With LDA, we obtain for a (001)-oriented monoclinic germania surface (4.4 Å film) an ionization potential of 7.33 eV.
Calculations on a neutral vacancy on the antimony sublattice (site 1 of 3) in AgPd3Ca2Sb4 [P-4m2] (30-atom cell) with PBEsol yield a DOS near EF (about ±0.4 eV) of 0.426 states/eV per atom.